formula & symmetry & case & method & remark & result \\
\hline
indium nickel germanide (InNiGe) & F$\bar{4}$3m, cubic & neutral In-site vacancy, 24-atom host supercell & LDA & - & N(E) within ~0.4 eV of E$_{F}$ 0.495 states/eV per atom \\
Zn-Sc-Ni compound ZnSc$_{2}$Ni & P4/mmm, tetragonal & - & GAM & - & N(E) within ~0.4 eV of E$_{F}$ 0.810 states/eV per atom \\
magnesium lanthanum silicide (MgLaSi$_{2}$) & I4$_{1}$/amd, tetragonal & - & vdW-DF & - & N(E) within ~0.4 eV of E$_{F}$ 0.273 states/eV per atom \\
CsCl-type NiAl & - & - & LDA & - & N(E) within ~0.4 eV of E$_{F}$ 0.435 states/eV per atom \\
uranium osmium boride (UOs$_{3}$B$_{2}$) & P6/mmm, hexagonal & Ir atom occupying an Os lattice site, x_Ir = 16.7% & HSE06 & - & N(E) within ~0.4 eV of E$_{F}$ 0.324 states/eV per atom; spin polarisation of the electronic states near the Fermi level 30.04 %; net magnetic moment of the simulation cell (spin only) 2.863 Bohr magnetons; largest single-site spin moment (m$_{max}$) 1.747 Bohr magnetons \\
Ca2InGaN2 & P4mm & Sn substituting for Ga, 1 in 4 & PBEsol & doubtful & N(E) within ~0.4 eV of E$_{F}$ 0.112 states/eV per atom \\
Ca-Mg-Y compound CaMgY$_{2}$ & P4mm, tetragonal & - & r2SCAN+SOC & - & N(E) within ~0.4 eV of E$_{F}$ 1.288 states/eV per atom \\
V-Pt-Ni compound VPt$_{4}$Ni$_{3}$ & I4/mmm, tetragonal & - & r2SCAN & doubtful & N(E) within ~0.4 eV of E$_{F}$ 1.069 states/eV per atom; spin polarisation of the electronic states near the Fermi level -53.69 %; largest single-site spin moment (m$_{max}$) 0.881 Bohr magnetons \\
titanium oxide (TiO) & P$\bar{6}$2m, hexagonal & Ga atom occupying a Ti lattice site (6-fold site), on 1 of 18 sublattice sites & HSE06 & - & N(E) within ~0.4 eV of E$_{F}$ 0.103 states/eV per atom \\
Nb4WMo3 & P4/mmm & Ta substituting for Mo (site 1 of 2), 1 in 12 & HISS & - & N(E) within ~0.4 eV of E$_{F}$ 0.668 states/eV per atom \\
Y$_{4}$SiSe$_{3}$ & I4/mmm, tetragonal & neutral Se-site vacancy (site 2 of 2), 32-atom host supercell & r2SCAN & - & N(E) within ~0.4 eV of E$_{F}$ 0.357 states/eV per atom \\
zirconium vanadium antimonide (Zr$_{6}$VSb$_{2}$) & P31m, trigonal & neutral interstitial H atom, 27-atom host supercell & MS1 & - & N(E) within ~0.4 eV of E$_{F}$ 0.830 states/eV per atom \\
Ni-Ag-Al compound Ni$_{2}$AgAl$_{3}$ & P3m1, trigonal & Cu atom occupying a Ni lattice site (6-fold site), on 1 of 8 sublattice sites & r2SCAN & - & N(E) within ~0.4 eV of E$_{F}$ 0.464 states/eV per atom \\
Pd5Al2 & P-1 & - & r2SCAN & - & N(E) within ~0.4 eV of E$_{F}$ 0.367 states/eV per atom \\
kagome metal KV$_{3}$Sb$_{5}$ & - & As atom occupying a Sb lattice site (3-fold site), on 1 of 15 sublattice sites & PBEsol & - & N(E) within ~0.4 eV of E$_{F}$ 0.591 states/eV per atom \\
Hf5Si4 & P41212 & As substituting for Si (site 1 of 2), 1 in 16 & PBEsol & - & N(E) within ~0.4 eV of E$_{F}$ 0.480 states/eV per atom \\
LiNbO3-type LiReO$_{3}$ & - & neutral Re-on-Li antisite defect, 40-atom host supercell & HISS & - & N(E) within ~0.4 eV of E$_{F}$ 0.296 states/eV per atom \\
hafnium tantalum germanide (HfTaGe) & I4/mmm, tetragonal & Zr atom occupying a Hf lattice site, x_Zr = 10% & r2SCAN & - & N(E) within ~0.4 eV of E$_{F}$ 0.420 states/eV per atom \\
monoclinic Hf2 Re1 S3 Se2 Te1 & Cm & - & LDA & - & N(E) within ~0.4 eV of E$_{F}$ 0.264 states/eV per atom \\
Mg-Zn-In compound Mg$_{6}$ZnIn$_{2}$ & P$\bar{6}$2m, hexagonal & Cu atom occupying a Mg lattice site (12-fold site), on 1 of 18 sublattice sites & r2SCAN+SOC & - & N(E) within ~0.4 eV of E$_{F}$ 0.365 states/eV per atom \\
Sc-Pd-Ga compound Sc$_{3}$PdGa$_{5}$ & P31m, trigonal & - & MS0 & - & N(E) within ~0.4 eV of E$_{F}$ 0.268 states/eV per atom \\
RhAl5 & I4/mcm & Ag substituting for Rh, 12.5% Ag & HSE06 & - & N(E) within ~0.4 eV of E$_{F}$ 0.234 states/eV per atom \\
Ti-Sn compound Ti$_{7}$Sn$_{4}$ & C2/m, monoclinic & Bi atom occupying a Sn lattice site (10-fold site), on 1 of 12 sublattice sites & r2SCAN & - & N(E) within ~0.4 eV of E$_{F}$ 0.966 states/eV per atom \\
Mg$_{3}$Y$_{3}$AgCuZn & P3, trigonal & - & LDA & - & N(E) within ~0.4 eV of E$_{F}$ 0.841 states/eV per atom \\
Hf$_{3}$Co$_{4}$Ge$_{2}$Si$_{2}$ & C2/m, monoclinic & Sc atom occupying a Hf lattice site (6-fold site), on 1 of 9 sublattice sites & r2SCAN+SOC & - & N(E) within ~0.4 eV of E$_{F}$ 0.603 states/eV per atom \\
cubic perovskite BaMoO3 & Pm-3m & - & PBEsol+U & - & N(E) within ~0.4 eV of E$_{F}$ 0.390 states/eV per atom \\
cesium copper nickel arsenide (Cs$_{4}$Cu$_{3}$NiAs$_{4}$) & P1, triclinic & - & PBEsol & - & N(E) within ~0.4 eV of E$_{F}$ 0.596 states/eV per atom; spin polarisation of the electronic states near the Fermi level -3.14 %; largest single-site spin moment (m$_{max}$) 0.133 Bohr magnetons; energy of mixing ΔE$_{mix}$ (reference states: CsCuAs and CsNiAs, both in space group C2/m) 2.469 meV/atom \\
PdPt3Sn8 & Pm-3m & - & r2SCAN-L & doubtful & N(E) within ~0.4 eV of E$_{F}$ 0.423 states/eV per atom \\
Pd$_{4}$Bi$_{4}$TeSe$_{3}$ & R3, rhombohedral & - & optB88-vdW & - & N(E) within ~0.4 eV of E$_{F}$ 0.431 states/eV per atom; energy of mixing ΔE$_{mix}$ (reference states: PdBiSe and PdBiTe, both in space group P213) 7.398 meV/atom \\
calcium palladium tin germanide (Ca$_{2}$Pd$_{2}$Sn$_{3}$Ge) & Cm, monoclinic & - & r2SCAN & - & N(E) within ~0.4 eV of E$_{F}$ 0.335 states/eV per atom; energy of mixing ΔE$_{mix}$ (reference states: CaPdSn$_{2}$ and CaPdGe$_{2}$, both in space group Cmcm) 13.51 meV/atom \\
La-Rh-Al compound LaRhAl$_{11}$ & P$\bar{1}$, triclinic & neutral La-on-Al antisite defect (next to 12 Al, 1 La and 1 Rh), 26-atom host supercell & HSE06 & - & N(E) within ~0.4 eV of E$_{F}$ 0.331 states/eV per atom \\
Ca2Pt3PdSi4 & C222 & neutral Pd-on-Ca antisite, 30-atom cell & r2SCAN+SOC & - & N(E) within ~0.4 eV of E$_{F}$ 0.404 states/eV per atom \\